[DFT (LDA)] molybdenum monoarsenide (I41md): density of states within about 0.2 eV of the Fermi level = 0.692 states/eV per atom, mean Fermi velocity = 3.524 10⁵ m/s
[DFT-PBE] sodium fluoride (Na2F) (P-3m1) (remark: doubtful: the cell isn't fully relaxed): density of states within about 0.2 eV of the Fermi level = 0.163 states/eV per atom, mean Fermi velocity = 8.088 10⁵ m/s
[LDA (VWN)] ZrCo2 intermetallic (Fd-3m), +1.5% (001) biaxial strain: density of states within about 0.2 eV of the Fermi level = 1.262 states/eV per atom
[DFT-PBE] TaNbS2Se2, sheet, -1% uniaxial strain along a shortest lattice vector: density of states within about 0.2 eV of the Fermi level = 0.521 states/eV per atom
[RPBE] palladium nickel silicide (PdNiSi2) (P4mm): density of states within about 0.2 eV of the Fermi level = 0.309 states/eV per atom, mean Fermi velocity = 6.045 10⁵ m/s
[DFT-PBE] hcp Cu (P63/mmc): density of states within about 0.2 eV of the Fermi level = 0.325 states/eV per atom
[WC] Pt2CuAl intermetallic (P4/mmm), +3% strain applied along the [110] axis: density of states within about 0.2 eV of the Fermi level = 0.171 states/eV per atom, mean Fermi velocity = 6.381 10⁵ m/s
[WC] YGa3 intermetallic (Pm-3m): density of states within about 0.2 eV of the Fermi level = 0.400 states/eV per atom
[DFT-PBE] vanadium manganese arsenide (VMnAs) (P4/nmm) (remark: doubtful): density of states within about 0.2 eV of the Fermi level = 1.066 states/eV per atom
[PBE+D3(BJ)] S2 Si1 Ta2 (R-3m), -0.5% (0001) biaxial strain: density of states within about 0.2 eV of the Fermi level = 0.358 states/eV per atom, energy relative to the unstrained cell = 0.603 meV/atom, mean in-plane stress, positive in tension = -0.988 GPa
[PBE+D3(BJ)] 3R-tantalum disulfide (R3m): density of states within about 0.2 eV of the Fermi level = 0.729 states/eV per atom, mean Fermi velocity = 2.785 10⁵ m/s
[DFT-PBE] TiAgPt2 intermetallic (P4/mmm): density of states within about 0.2 eV of the Fermi level = 1.059 states/eV per atom, mean Fermi velocity = 2.158 10⁵ m/s, spin polarisation near the Fermi level = 52.17 %, largest spin moment on one atom = 0.459 μB